* Y3Cu2Al9(121) (space group No. 71): DFT-r2SCAN surface energy γ 1.4 J/m²
* Tb6FeSb2 (space group P-62m), (10-10) surface: DFT-r2SCAN surface energy γ 0.9 J/m²